Calculated properties

We ran MS-PBEl on FeAlGe (P4/nmm) (+4.5% shear strain between [110] and [001]) and found that its density of states N(E) averaged over approximately EF ± 0.2 eV is 0.525 states/eV per atom, its strain energy is 3.247 meV atom⁻¹ and its σ_shear is 2.398 GPa.
We ran PBEsol on Sr6SSe3Te2 (C2/m) and found that its aggregate shear-wave velocity VS is 2.402 km s⁻¹ and its elastic-constant Debye temperature TD is 251.6 K.